First-principles data

## Sc3Ni2Ag3 in P-62m
r2SCAN results
remark: metallic, and in good metals electrons carry most of the heat
K/μ: 2.79
vl: 4.60 km s⁻¹
shear wave velocity: 2.26 km s⁻¹
average acoustic velocity: 2.54 km s⁻¹
θD: 292 K
lower limit of lattice thermal conductivity: 0.76 W/(m·K)